DFT results

interstitial H near the interfaces of ZrO₂ on an interfacial SiO₂ layer on Si(001), at 2.4 Å from interface 2 into a-ZrO₂ (first SiO₂/a-ZrO₂ interface), q = +1: bonded to 1 O, q = -1: bonded to 2 Zr
functional: HSE06 hybrid DFT
remark: one site in one model; the H stays a proton, with its electrons on the stack's own atoms; this method missed its lab check
isotropic Zr-91 hyperfine coupling of the atom with the most spin (charge state 0): -86.4 MHz